{"compound": "Cu native-oxide surrogate, Cu₂O(100) with 5.6 bridging OH per square nanometer", "system": "reaction [C2H5O]* + HfCl4 → Cl* + [C2H5O]HfCl3 at a full inhibitor layer of ethanol (bound by EtOH + OH* → C2H5O* + H2O; 5.6 per nm²), lateral cell area: 1.43 nm²", "method": "r2SCAN+rVV10", "remark": "not checked against measurements; other bonds change too", "adsorbed-product state energy with respect to the isolated reactants [eV]": -1.11}
{"compound": "bare Mo(110)", "system": "reaction Et* → CH2=CH2* + H* (ligand's decomposition on a metal; following C2H6 → Et* + H), 1.12 nm² cell", "method": "r2SCAN+rVV10", "remark": "not checked against measurements", "energy of reaction [eV]": -0.06, "E_rxn to the product, at the best site located [eV]": -0.64}
{"compound": "cleavage of cyclo[CH(SiI)CHCHCHCH]* into C5H5* and SiI* on the Si-terminated (10-11) facet of hexagonal-phase MoSi₂", "method": "r2SCAN+rVV10//rev-vdW-DF2", "remark": "not checked against measurements", "ΔE_rxn (species adsorbed separately) [eV]": 0.49}
{"compound": "AlN(0001) fully covered by NH₂ and NH₃ in a 3:1 ratio, one per top Al site", "system": "reaction NH2* + aniline → NHPh* + NH3, lateral cell area: 1.00 nm²", "method": "rev-vdW-DF2//r2SCAN+rVV10", "remark": "not checked against measurements; the polar slab has an unscreened field", "adsorbed-product state energy with respect to the isolated reactants [eV]": 0.09}
{"compound": "the reaction CH3C(C)CH2* → CH2CC* + CH3* on Al-terminated RuAl(100)", "method": "optB88-vdW//rev-vdW-DF2", "remark": "not checked against measurements", "ΔE_rxn (species adsorbed separately) [eV]": 0.19}
{"compound": "the reaction CH2NH* → CH2* + NH* on Si/Ti-terminated C54-TiSi2(131) (axes a < b < c)", "method": "rev-vdW-DF2", "remark": "not checked against measurements", "ΔE_rxn (species adsorbed separately) [eV]": -1.03}
{"compound": "elementary step Al(CH₃)* → Al* + CH₃* on the (0001) surface of ruthenium", "method": "optB88-vdW//rev-vdW-DF2", "remark": "this method puts whole depositions too far uphill", "ΔE_rxn (species adsorbed separately) [eV]": 0.33}
{"compound": "hydroxylated monoclinic HfO₂(-111) with 2.3 terminal OH, 2.3 bridging OH and 2.3 H₂O per nm²", "system": "etch step *Hf + *OH + HCl(g) → *Hf-Cl + H2O(g) (HCl turning OH into H2O), lateral cell area of 1.31 nm²", "method": "RPBE//r2SCAN+rVV10", "remark": "not checked against measurements", "energy change of reaction, separated reactants to products after desorption [eV]": -0.47, "ΔE from separated reactants to adsorbed products, prior to desorption [eV]": -0.83, "desorption energy (E_des) of the gas-phase product [eV]": 0.36}
{"compound": "the reaction NH* + O* → OH* + N* on Al-terminated γ-TiAl(110)", "method": "RPBE//rev-vdW-DF2", "remark": "not checked against measurements", "ΔE_rxn (species adsorbed separately) [eV]": 0.41}
{"compound": "(111) surface of silicon with every outermost atom terminated by a single hydrogen atom", "system": "etch step (*Si)SiHCl2 → *SiH + SiCl2(g) (SiCl2 leaving), periodic slab with a lateral area of 1.15 nm²", "method": "r2SCAN+rVV10", "remark": "not checked against measurements", "reaction energy (to the adsorbed products, before desorption) [eV]": 1.64}
{"compound": "reaction Ti(Cp)* → Ti* + (Cp)* on Si-terminated TiSi(210) (axes b < c < a)", "method": "r2SCAN+rVV10//rev-vdW-DF2", "remark": "this method puts whole depositions too far uphill", "ΔE_rxn (species adsorbed separately) [eV]": 1.70}
{"compound": "W(110) (clean surface)", "system": "reaction MoCl5 → MoCl4* + Cl* at a full inhibitor layer of aniline (bound by aniline → C6H6N* + ½ H2; 2.0 per nm²), lateral cell area: 1.48 nm²", "method": "optB88-vdW//r2SCAN+rVV10", "remark": "not checked against measurements; other bonds change too", "adsorbed-product state energy with respect to the isolated reactants [eV]": -4.76}
{"compound": "the reaction CH3C(C)CH2* → CH3C(C)CH* + H* on Rh(111)", "method": "RPBE//rev-vdW-DF2", "remark": "not checked against measurements", "ΔE_rxn (species adsorbed separately) [eV]": 0.07}
{"compound": "CH₂CCHC(CH₂)O(ads) → CH₂CCHCCH₂(ads) + O(ads) on NiSi(010) (Ni/Si termination, b < a < c)", "method": "rev-vdW-DF2", "remark": "not checked against measurements", "ΔE_rxn (species adsorbed separately) [eV]": -0.92}
{"compound": "surface reaction Co(C₂H₅)Cl_ads → CoCl_ads + C₂H₅_ads at the Al/Co-terminated (110) surface of CoAl", "method": "r2SCAN+rVV10//rev-vdW-DF2", "remark": "this method puts whole depositions too far uphill; the energy of spin polarization is rev-vdW-DF2's; the program warned about an electronic state; the slab's lower magnetic state isn't used", "ΔE_rxn (species adsorbed separately) [eV]": -0.37}
{"compound": "loss of one H atom from adsorbed C₂H₂ to the surface, forming CHC* and H*, on Si-terminated NbSi₂(10-12)", "method": "rev-vdW-DF2", "remark": "not checked against measurements", "ΔE_rxn (species adsorbed separately) [eV]": -0.17}